Simulation summary

r²SCAN gives He_{i} in cobalt monosilicide (CoSi) (space group #198) (a further low-energy site, He surrounded by 3 Si and 4 Co, offset 1.66 Å from the closest undisplaced Si position) a d_min(He-Si) of 1.88 Å and a d_min(He-Co) of 2.09 Å.